compound & space group & case & functional & calculated energy band gap [eV] \\
\hline
WVSe4 & P21/c & ferromagnetic & HSE06 & 0.00 \\